[r2SCAN+D3(BJ)-ATM] CsLuSeTe (R3m, No. 160): formation energy = -1.76 eV per atom
[DFT (PBEsol)] LaPdZn2 (R3m, No. 160): formation energy = -0.49 eV per atom
[MACE-MPA-0 (machine-learned potential)] CGa2Ni2Y (P4/mmm, No. 123): formation energy = -0.33 eV per atom
[LAK] cubic BaF2 (Fm-3m), started as fluorite (remark: doubtful: it includes the strain energy of another functional's geometry): formation energy = -4.29 eV per atom [lab value: formation enthalpy = -1207.1 kJ/mol (298 K)]
[PET-OMAD-S (machine-learned potential)] As2Au3KNa2 (R-3m, No. 166): formation energy = -0.40 eV per atom
[DFT-LDA] GeHfO8Si2 (Immm, No. 71): formation energy = -2.94 eV per atom
[r2SCAN meta-GGA] GaKMg2S4 (I-42m, No. 121): formation energy = -1.38 eV per atom
[RPA@PBEsol] L21 MnFe2Ga (Fm-3m) (remark: not the ground state; doubtful: it includes the strain energy of another functional's geometry): formation energy = -0.11 eV per atom
[r2SCAN+rVV10+SOC] ordered In0.25Ga0.25Sc0.5N (R3m, No. 160): formation energy = -1.11 eV per atom
[r2SCAN meta-GGA] PtS4Zr (Cm, No. 8) (remark: doubtful: it includes the strain energy of another functional's geometry): formation energy = -0.84 eV per atom
[PET-OMAD-S (machine-learned potential)] KLiMgS2 (I-4m2, No. 119): formation energy = -1.37 eV per atom
[PET-OMat-S (machine-learned potential)] AgInS3Zn (Cm, No. 8): formation energy = -0.55 eV per atom